{"compound": "Y2Au5F21 (yttrium gold fluoride)", "space_group": "P2/c", "system": "(010) facet, terminated by 2 F over 2 F, Au, 2 F, Au2F4 and 2 F, from the bulk band edges", "method": "r2SCAN", "ionization potential [eV]": 10.41}
{"compound": "BaIn2P2 (barium indium phosphide)", "space_group": "P6_3/mmc", "system": "(0001) facet, terminated by In over P, from the bulk band edges", "method": "r2SCAN+rVV10", "ionization potential [eV]": 4.46}
{"compound": "RbY3F10 (rubidium yttrium fluoride)", "space_group": "Fm-3m", "system": "(100) facet, terminated by Y over a half-occupied layer of Rb and 4 F, from the bulk band edges", "method": "r2SCAN", "ionization potential [eV]": 7.86}
{"compound": "fergusonite lanthanum orthoniobate", "space_group": "C2/c", "system": "(010) facet, terminated by 2 O over La, from the bulk band edges", "method": "HSE06", "ionization potential [eV]": 7.88}
{"compound": "scheelite-type lanthanum orthoarsenate", "system": "(101) facet, terminated by La over O, from the bulk band edges", "method": "HSE06", "ionization potential [eV]": 6.68}
{"compound": "Mg3VO4", "space_group": "Cmmm", "system": "(010) surface, ending in Mg2O2 over MgVO2, from the bulk band edges", "method": "HSE06", "ionization potential [eV]": 2.93}
{"compound": "dipotassium trisulfide", "space_group": "Cmc2_1", "system": "(010) facet, terminated by S over 2 S, from the bulk band edges", "method": "HSE06", "ionization potential [eV]": 5.30}
{"compound": "barium metasilicate", "space_group": "C2/c", "system": "(11-1) facet, terminated by O (out of SiO) over O, Si (out of SiO) and O, from the bulk band edges", "method": "HSE06", "ionization potential [eV]": 7.37}
{"compound": "iron orthotantalate", "space_group": "P2/c", "system": "(010) facet, terminated by 2 O over Fe, from the bulk band edges", "method": "r2SCAN+U", "ionization potential [eV]": 7.28}
{"compound": "Ca3Ga2P4 (calcium gallium phosphide)", "space_group": "C2/c", "system": "(110) facet, terminated by Ca over P, from the bulk band edges", "method": "HSE06", "ionization potential [eV]": 3.50}
{"compound": "Ba7Zr(BO3)6", "space_group": "R-3", "system": "(10-11) surface, ending in Ba over 2 O, from the bulk band edges", "method": "HSE06", "ionization potential [eV]": 4.94}
{"compound": "rock-salt ScN", "space_group": "Fm-3m", "system": "(210) surface, ending in ScN over ScN, from the bulk band edges", "method": "HSE06", "ionization potential [eV]": 4.03}
{"compound": "Ta2MoO6 (tantalum molybdenum oxide)", "space_group": "C2/m", "system": "(100) facet, terminated by Mo over O, from the bulk band edges", "method": "r2SCAN", "ionization potential [eV]": 4.10}
{"compound": "weberite-type Gd3NbO7", "space_group": "Cmcm", "system": "(110) facet, terminated by a half-occupied layer of O over 2 O and Gd, from the bulk band edges", "method": "HSE06", "ionization potential [eV]": 6.85}
{"compound": "CaPdPt2O6 (calcium palladium platinum oxide)", "space_group": "Cmmm", "system": "(131) facet, terminated by O over PdPt, from the bulk band edges", "method": "r2SCAN", "ionization potential [eV]": 4.91}
{"compound": "Sc2GeO5", "space_group": "C2/c", "system": "(001) surface, ending in half a plane of Sc over O, O, 2 O, Sc, GeO, GeO, Sc, 2 O, O, O and 2 Sc, from the bulk band edges", "method": "HSE06", "ionization potential [eV]": 6.76}
{"compound": "Ag2GeTeS2", "space_group": "Imm2", "system": "(010) surface, ending in Ag over S, from the bulk band edges", "method": "r2SCAN+rVV10", "ionization potential [eV]": 5.23}
{"compound": "antifluorite dirubidium sulfide", "system": "(111) facet, terminated by Rb over S, from the bulk band edges", "method": "r2SCAN+rVV10", "ionization potential [eV]": 3.05}
{"compound": "CaCTeO5", "space_group": "Pbca", "system": "(011) facet, terminated by Ca over CaTeO, from the bulk band edges", "method": "r2SCAN", "ionization potential [eV]": 5.74}
{"compound": "Sr6Pt(CN2)2N3", "space_group": "P2_12_12", "system": "(110) facet, terminated by 2 Sr over N, C, Sr, N, 2 N, N, Sr, C, N, 2 Sr, Sr, N, Sr, N and 2 N, from the bulk band edges", "method": "HSE06", "ionization potential [eV]": 3.15}
{"compound": "Sn2O3", "space_group": "C2/m", "system": "(20-1) surface, ending in Sn over O, from the bulk band edges", "method": "HSE06", "ionization potential [eV]": 5.49}
{"compound": "Ga7AlO12", "space_group": "P-1", "system": "(110) surface, ending in Ga3AlO8 over 4 Ga, from the bulk band edges", "method": "r2SCAN", "ionization potential [eV]": 7.18}
{"compound": "Ca2CoIrO6 (calcium cobalt iridium oxide)", "space_group": "P2_1/c", "system": "(010) facet, terminated by O over O, pattern: 2 of 2 that end so, from the bulk band edges", "method": "HSE06", "ionization potential [eV]": 6.81}
{"compound": "FeS6F2", "space_group": "P-1", "system": "(001) facet, terminated by F over Fe, from the bulk band edges", "method": "r2SCAN+rVV10", "ionization potential [eV]": 5.41}